Calculated properties

| Formula | Case | Functional | Remark | Activation energy of the vacancy hop relative to Cu's own (barrier difference less binding) [eV] |
|---|---|---|---|---|
| amorphous Cu50Ta50 with one Cu atom replaced by P | averaged over sites | RPBE on r2SCAN geometries | the same calculation in r2SCAN missed its lab check; a learned potential made the glass; only 1 site gave a value; sites were chosen for an easy hop of the host's atom | 0.40 |